Simulation summary

crystal & space group & functional & RPA formation energy of the compound per P atom [eV] \\
\hline
cobalt diphosphide (CoP$_{2}$) & P2$_{1}$/c, no. 14 & derived from the RPA on formation and cohesion (on PBEsol's orbitals) & -0.78 \\